{"formula": "cubic Heusler GaMnNi₂", "xc": "r²SCAN", "net magnetization [Bohr magnetons per atom]": 1.19, "lab value": "saturation moment per atom 1 μB (bulk samples)"}